Computed values

initially bare wurtzite ZnO(10-10), after replacing 1.5 O per nm² by S, 1.34 nm² cell
functional: r²SCAN+rVV10
remark: from a provisional projection
mean S-Zn ICOHP (added S bonded to 3 Zn): -2.52 eV
mean S-Zn bond order ICOBI (added S bonded to 3 Zn): 0.42